First-principles data

substitutional I on the S site in freestanding 2H-WS$_2$ monolayer | r2SCAN+rVV10 (remark: not checked against measurements) | formation energy when neutral (from solid I and α-S): 2.90 eV
substitutional CH on the Te site in a freestanding 2H-MoTe$_2$ monolayer | rev-vdW-DF2 (remark: a carrier spreads over the cell; a lower bound, as the guest's own compounds aren't counted; not checked against measurements) | formation energy when neutral (Mo-rich, with C from graphite and H from H2 gas): 1.53 eV | formation energy when neutral (Te-rich, with C from graphite and H from H2 gas): 1.79 eV
substitutional H on the S site in freestanding 2H-MoS$_2$ monolayer | DFT-HSE06 (remark: a lower bound, as the guest's own compounds aren't counted; not checked against measurements) | formation energy when neutral (Mo-rich, with H from H2 gas): 1.08 eV | formation energy when neutral (S-rich, with H from H2 gas): 2.54 eV
substitutional Ga on the Se site in freestanding 2H-MoSe$_2$ monolayer | rev-vdW-DF2 (remark: not checked against measurements) | formation energy when neutral (from solid Ga and solid Se): 3.09 eV